OH-terminated amorphous HfO$_2$ (6.7 OH nm⁻²), reaction C6H5FN* + H* → FC6H4NH2 at a full inhibitor layer of FC6H4NH2 (bound by FC6H4NH2 + OH* → C6H5NF* + H2O; 3.3 per nm²), in-plane cell area 1.19 nm² by rev-vdW-DF2//r2SCAN+rVV10 (remark: r2SCAN+rVV10 missed its lab check on layers' densities and losses; one patch of a glass that a learned potential made) → ΔE‡ 1.02 eV, ΔE$_{rxn}$ (adsorbed products) 0.57 eV, ΔE$_{rxn}$ (separated products) 1.41 eV, gaseous product desorption energy 0.85 eV